DFT results

subsurface F interstitial at the Si-terminated ZrSi2(021) surface, axes c < a < b, the most weakly bound atom of an adsorbed layer of 4.9 F atoms/nm² (3 per cell), with the others left on the surface, most stable site up to 2.58 Å deep by RPBE on rescaled rev-vdW-DF2 geometries (remark: the same calculation in rev-vdW-DF2 missed its lab check on pure metals; metastable, as a structure with another adatom moved lies lower) -> energy relative to adsorbed F 3.01 eV